Calculated properties

1. V5Se2S2 [C2/m]: HISS (remark: doubtful: it includes the strain energy of another functional's geometry) energy of mixing from V5Se4 and V5S4 in the I4/m structure -3.766 meV/atom